Calculated properties

Fm-3m Ca(111) on P-3m1 Tm2O2S(0001) by r2SCAN+rVV10 (remark: this method failed a lab check: work of separation) => work per unit area to separate the interface into two free surfaces 0.92 J m-2
trigonal BaMg₂P₂(0001)/hexagonal BN(0001) interface by r2SCAN+rVV10 => work per unit area to separate the interface into two free surfaces 0.36 J m-2, shortest interfacial contact distance 2.90 Å, interface dipole 0.71 eV
two-layer SnP₂S₆ by r2SCAN+rVV10 (remark: this method failed a lab check: work of separation) => energy per unit area required to separate the layers 0.242 J m-2
rhombohedral ZrCl₂(0001)/tetragonal HgCdTe₂(100) [zincblende (110)] interface by r2SCAN+rVV10 => work per unit area to separate the interface into two free surfaces 0.16 J m-2, shortest interfacial contact distance 3.52 Å, interface dipole -0.14 eV
Pm-3m RuAl(110) on Pm-3n V3Sn(110) by r2SCAN+rVV10 => work per unit area to separate the interface into two free surfaces 5.08 J m-2, shortest interfacial contact distance 2.48 Å, Φ(RuAl) − Φ(V₃Sn) 1.07 eV
rock-salt InTe(100)/β-Zr₂N₂S(0001) interface by r2SCAN+rVV10 (remark: this method failed a lab check: work of separation) => work per unit area to separate the interface into two free surfaces 0.50 J m-2
orthorhombic GeS(001)/rhombohedral SrZrN₂(101̄4) interface by r2SCAN+rVV10 => work per unit area to separate the interface into two free surfaces 0.60 J m-2, shortest interfacial contact distance 1.87 Å, interface dipole 1.86 eV
cubic LaNi₂(110)/monoclinic As₂Se₃(010) interface by r2SCAN+rVV10 (remark: this method failed a lab check: work of separation) => work per unit area to separate the interface into two free surfaces 1.86 J m-2
tetragonal PrOI(001)/pyrite-type RuTe₂(100) interface by r2SCAN+rVV10 => work per unit area to separate the interface into two free surfaces 0.22 J m-2, shortest interfacial contact distance 3.89 Å, interface dipole -0.14 eV
Bi(0001) coating on V₂C(111) by r2SCAN+rVV10 => reversible work per unit area to separate the interface into two free surfaces 1.81 J m-2, wetting angle 0 °, separation between the metal and substrate slabs 1.35 Å
hexagonal CuAlO₂(101̄0)/cubic SrTiO₃(100) interface by r2SCAN+rVV10 => work per unit area to separate the interface into two free surfaces 0.91 J m-2, shortest interfacial contact distance 1.95 Å, interface dipole 0.67 eV
B20 PdGa(111)/trigonal PtS₂(0001) interface by r2SCAN+rVV10 (remark: this method failed a lab check: work of separation) => work per unit area to separate the interface into two free surfaces 1.20 J m-2